DFT results

gaseous Ir(CO)(NH3), name: ammine(carbonyl)iridium by ωB97M-V//ωB97X-D3(BJ) => Ir 6s share of the orbital emptied by vertical ionization 50 %, Ir 5d share of the orbital emptied by vertical ionization 46 %, root-mean-square radius of the orbital emptied by vertical ionization 1.5 Å